Calculated properties

PBEsol on HSE06 geometries run on silicon (Si), Zn_Si-C_i, charge -1, spin 1/2, about C2v symmetry, nucleus: Si with 1 C at 1.80 Å and 3 Si at 2.33 to 2.46 Å, 1.8 Å from the atom with the most spin, mean of 2 alike (remark: a lower, rearranged state exists; the isotropic part lacks core polarization) finished: isotropic part of the ²⁹Si hyperfine tensor = 17.1 MHz, ²⁹Si anisotropic HFCC A_aniso (A∥ = A_iso + 2A_aniso) = -0.15 MHz
r2SCAN on HSE06 geometries run on 4H-silicon carbide, point defect F_C, 4H polytype, charge 0, spin 1/2, on the quasi-cubic site of C, about Cs symmetry, nucleus: Si with 4 C at 1.87 to 1.89 Å, 3.33 Å from the atom with the most spin (remark: the isotropic part lacks core polarization) finished: isotropic part of the ²⁹Si hyperfine tensor = -44.6 MHz, ²⁹Si anisotropic HFCC A_aniso (A∥ = A_iso + 2A_aniso) = -3.65 MHz